adsorbed CHC(O)CHC(O)O on Rh(100)
functional: r2SCAN+rVV10//rev-vdW-DF2
remark: the same calculation in rev-vdW-DF2 missed its lab check
formation energy (against CH4(g), H2O(g) and H2(g)): 4.94 eV